DFT results

Q: What does r2SCAN+rVV10 give for the tetragonal CuInSe2(110)/tetragonal CdSnP2(110) heterojunction (remark: not checked against measurements)?
A: The valence offset (film less substrate) is 0.41 eV and the conduction offset (film less substrate) is -0.41 eV.

Task: estimate the r2SCAN+rVV10 with HSE06 band edges result for the orthorhombic PdSe2(001)/trigonal Te(10-10) heterojunction.
Answer: valence offset (film less substrate) -0.40 eV